Crystal & Method & Remark & Closest Ti(ads)–N(surf) contact [Å] & d$_{min}$(Ti_ads-Ti_surf) [Å] & Closest Cl(ads)–Ti(surf) contact [Å] & Closest N(ads)–Ti(surf) contact [Å] & Maximum Ti–Cl bond distance in the adsorbate [Å] & Intra-adsorbate Cl–H bond length [Å] \\
\hline
Ti(HCl)NCl$_3$ adsorbed on the N/Ti-terminated TiN(100) surface & rev-vdW-DF2 & some starts fell apart, so it may be short-lived & 2.05 & 2.78 & 2.48 & 1.84 & 2.77 & 1.31 \\